DFT results

Task: estimate the r2SCAN+rVV10, harmonic result for YPdSb (space group F-43m).
Answer: highest phonon frequency calculated with r2SCAN 191 cm^-1, phonon ω_min (r2SCAN, negative if imaginary, else 0) 0 cm^-1, lowest optical phonon frequency ω_opt(Γ) in r2SCAN (< 0 if imaginary) 146 cm^-1, centroid of the Sb-projected phonon DOS calculated with r2SCAN 129 cm^-1, RMS displacement of Sb along one axis at 0 K (r2SCAN) 0.0345 angstrom and average force constant of the Sb atoms from the r2SCAN meta-GGA 128 N/m

Q: What does r2SCAN+rVV10, harmonic give for ThRhSb (space group F-43m)?
A: The highest phonon frequency calculated with r2SCAN is 168 cm^-1, the phonon ω_min (r2SCAN, negative if imaginary, else 0) is 0 cm^-1, the lowest optical phonon frequency ω_opt(Γ) in r2SCAN (< 0 if imaginary) is 121 cm^-1, the centroid of the Sb-projected phonon DOS calculated with r2SCAN is 129 cm^-1 and the one-dimensional root-mean-square displacement of antimony at 298 K from dispersion-corrected r2SCAN is 0.074 angstrom.